Calculated properties

* thermal ALD of CuAl on Al/Cu-terminated η2-CuAl(001) (axes b < c < a) from Cu(hfac)2, then AlH(CH3)2, doses: 10 Pa for 2 s then 100 Pa for 10 s, with 5 s purges, hfac: hexafluoroacetylacetonate: a mean-field microkinetic model on rev-vdW-DF2 (worse than guessing on published processes) (remark: this model missed its lab check; the precursor already loosens a ligand as it lands; the model has no sink for the precursor's carbon, so any that stays limits growth; some by-products' volatility is assumed; saturation is unsure, as dense layers rebuild the surface; no growth of CuAl, with solid Al2O3 favoured; that may be false, as this functional puts deposition too far uphill; the co-reactant alone keeps depositing its own metal; not yet steady) net per-cycle Al growth at 200 °C 0.032 atoms/nm², net per-cycle Cu growth at 200 °C 0.00 atoms/nm²
* NiAl growth by thermal ALD on aluminum-terminated NiAl(100) from nickel N,N'-dimethylacetamidinate, Ni(Me-amd)2, then AlI3 and finally H2, doses: 10 Pa for 2 s then 100 Pa for 10 s then 100 Pa for 10 s, with 5 s purges, Me-amd: N,N'-dimethylacetamidinate: a mean-field microkinetic model on rev-vdW-DF2 (worse than guessing on published processes) (remark: this model missed its lab check; growth from the precursor alone may be false; the precursor already loosens a ligand as it lands; the model has no sink for the precursor's carbon, so any that stays limits growth; by-products leave only because the model's crowding weakens their binding; unlimited, CVD-like growth from an endless supply of gas, off the film's composition, with solid C favoured) net per-cycle Al growth at 100 °C 0.00 atoms/nm², net per-cycle Ni growth at 100 °C 5.7 atoms/nm², net per-cycle Al growth at 300 °C 0.075 atoms/nm², net per-cycle Ni growth at 300 °C 1100 atoms/nm², net per-cycle Al growth at 400 °C 0.40 atoms/nm², net per-cycle Ni growth at 400 °C 31 atoms/nm²
* thermal ALD of CuAl2 on Al-terminated θ-CuAl2(001) from Cu(P(CH3)3)(acac), then AlH3(N(CH3)3), doses: 10 Pa for 2 s then 100 Pa for 10 s, with 5 s purges, acac: acetylacetonate: a mean-field microkinetic model on r2SCAN+rVV10//rev-vdW-DF2 (worse than guessing on published processes) (remark: this model missed its lab check; the precursor already loosens a ligand as it lands; the model has no sink for the precursor's carbon, so any that stays limits growth; saturation is unsure, as dense layers rebuild the surface; the cycles deposit an excess of the co-reactant's metal, with solid Al2O3 favoured; the co-reactant alone keeps depositing its own metal; not yet steady) net per-cycle Al growth at 300 °C 5.6e+06 atoms/nm², net per-cycle Cu growth at 300 °C 0.0065 atoms/nm²